dissociative electron ionisation of an isolated C₂F₅ molecule giving neutral CF₃CF, F⁺ and 2 outgoing electrons, parent molecule: pentafluoroethyl radical; PBE0-D3(BJ)//ωB97X-D3(BJ) (remark: not checked against measurements); thermochemical threshold energy at 0 K 22.45 eV
Ir(211) with adsorbed SiC; rev-vdW-DF2 (remark: this method missed its lab check); formation energy (against CH4(g), SiH4(g) and H2(g)) -0.33 eV
hydrogen interstitial defect in a-In-Zn-O, In/Zn = 5/1, N = 174 atoms, sample 7, E_F − E_CBM = 0, with respect to ½H₂; HSE06 (relaxed in HSE06) (remark: a learned potential made the glass; the activation energy is too high, to judge by measurements); lowest formation energy plus long-range migration barrier (charge +1) -0.23 eV
the gas-phase reaction HfMeCl3 → HfCl3 + Me; r2SCAN-D4//PBE0-D3(BJ) (remark: not checked against measurements); bond dissociation enthalpy at 298 K 307.0 kJ/mol
HfN (hafnium(III) nitride) (space group Fm3̄m), Mn diffusion via vacancies, substituting for Hf, as a complex with a vacant Hf site; RPBE on r2SCAN geometries (remark: the same calculation in r2SCAN missed its lab check); activation energy of diffusion at a fixed vacancy concentration 3.15 eV
nonpolar layered hexagonal AlN in which the layers are held flat and indium substitutes for 25% of all cations while occupying only alternate basal layers, Al₃₆In₁₂N₄₈ supercell, cell shape and volume relaxed to zero stress; HSE06 on r2SCAN+rVV10 geometries (remark: this method missed its lab check); theoretical band gap (counting any defect levels) 3.10 eV
Al(CH₃)Cl(a) → AlCl(a) + CH₃(a) on the molybdenum (110) surface; optB88-vdW//rev-vdW-DF2 (remark: the same calculation in rev-vdW-DF2 missed its lab check; a pose with a barely broken bond is lower); activation barrier from the adsorbed reactant 0.31 eV
reaction Ru(dmbd)* + O* → Ru* + CH3C(CH2)C(CH2)(CH3)O* on Ru(10-11), dmbd: 2,3-dimethylbutadiene; r2SCAN+rVV10//rev-vdW-DF2 (remark: the same calculation in rev-vdW-DF2 missed its lab check; the saddle is only one stage's, and another may be higher; DFT didn't follow the whole path); activation barrier from the separately adsorbed reactants 2.77 eV